r2SCAN on r2SCAN+rVV10 geometries gives a surface Cu atom (bonded to 9 Cu, and to I of the adsorbate; level with the adsorbate-free surface's top heavy atom; one of 3 alike) beside reacted HI (split into I (on Cu) and H (on Cu)) on bare Cu(111) (coverage 1.14 per nm²) (remark: other products may be lower) a Bader charge of Cu (ground state) of 0.06 e and a Bader charge of Cu (with the core hole, counting its charge) of 0.56 e.